Q: What does RPBE//rev-vdW-DF2 give for the loss of the acac ligand from Rh(acac)* to give Rh* and acac* on Rh(100) (acac: acetylacetonate) (remark: the barrier may be too low, as DFT didn't follow the whole path)?
A: The forward activation barrier from the adsorbed reactant is 0.85 eV.

Q: What does HSE06 (partly with r²SCAN force constants) + T-matrix give for interstitial N in zinc-blende BP (F-43m) (charge +1) (remark: not checked against measurements; from a small supercell, whose images affect the defect strongly)?
A: The lowest-lying phonon scattering resonance frequency, phase-shift derived, sharp or broad is 6.1 THz.

Q: What does r²SCAN+rVV10 give for a C atom (in C2H5Zn; bonded to 3 H and C) of reacted ZnEt2 (split into C2H5Zn (on Ge and O) and C2H5 (on Si)) on (OH + H)/Si$_{0.5}$Ge$_{0.5}$(100) (Si–OH and Ge–H on each dimer, alternate sides of the row) (at a coverage of 0.82/nm²) (remark: one random arrangement of the alloy; other products may be lower)?
A: The length of the shortest carbon–hydrogen bond is 1.09 angstrom, the longest C–H bond length is 1.10 angstrom, the bond length d(C-C) is 1.53 angstrom and the height above the topmost non-hydrogen atom of the adsorbate-free surface is 2.9 angstrom.

Q: What does r²SCAN with semicore states give for an O atom (bonded to 3 Ga at 1.85 to 1.91 Å) in amorphous In-Ga-Zn oxide (In:Ga:Zn = 1:4:1) (defect-free, quenched sample 8) (remark: such values missed their lab check; a learned potential made the glass)?
A: The nuclear quadrupole coupling constant C_Q of ¹⁷O is 4.73 MHz.